Calculated properties

With LDA, we obtain for Lu/Ta co-substituted ZrO$_{2}$ (monoclinic, P21/c) with cation fractions of 3.12% and 3.12%, respectively (fully relaxed, single Zr$_{30}$LuTaO$_{64}$ SQS) (remark: not checked against measurements) an energy relative to the polar Pca21 phase of -38.6 meV per formula unit.

Calculations on Dy:Hf$_{0.5}$Zr$_{0.5}$O$_{2}$ in the antipolar Pbca phase, 12.5 cation% Dy, with compensating V_O on 3.12% of O sites (fully relaxed, single Hf$_{14}$Zr$_{14}$Dy$_{4}$O$_{62}$ SQS) with HSE06 on r2SCAN+rVV10 geometries (remark: not checked against measurements) yield an energy relative to the polar Pca21 phase of 1.2 meV per formula unit.

Calculations on (Al,Sc):HfO$_{2}$, tetragonal P42/nmc, 6.25% Al plus 6.25% Sc cation-site substitution with compensating vacancies on 3.12% of O sites (fully relaxed, single Hf$_{28}$Al$_{2}$Sc$_{2}$O$_{62}$ SQS) with LDA (remark: the same calculation in r2SCAN+rVV10 missed its lab check; the tetragonal cell is distorted, and is tetragonal only on average) yield an energy relative to the polar Pca21 phase of -21.5 meV per formula unit.

Calculations on non-polar orthorhombic (Pbcn) Hf0.5Zr0.5O2 with Sb on 6.25% of the cation sites and compensating vacancies on 1.56% of the O sites (stress-free, one quasi-random Hf15Zr15Sb2O63 cell) with r2SCAN+rVV10 (remark: not checked against measurements) yield an energy relative to the polar Pca21 phase of 91.2 meV per formula unit.